DFT results

Formula & Case & Method & Remark & Decadic logarithm of the rate coefficient in s⁻¹ for reaction out of the adsorbed state at 250 °C \\
\hline
amorphous Si3N4 surface with 4.3 NH2 nm⁻² and 4.3 NH nm⁻² & reaction Mo(cht)(CO)3 → Mo(cht)(CO)2* + CO (Mo(cht)(CO)3 = tricarbonyl(cycloheptatriene)molybdenum) at a full inhibitor layer of acetic acid (bound by AcOH + NH2* → C2H3O2* + NH3; 4.3 per nm²), less one molecule per cell,, 1.16 nm² supercell, gas pressure 10 Pa & transition-state theory on optB88-vdW//r²SCAN+rVV10 & not checked against measurements; its edge-sharing tetrahedra may be unusually reactive; one patch of a glass that a learned potential made; the slab has a lower form; with estimated vibrations & -3.7 \\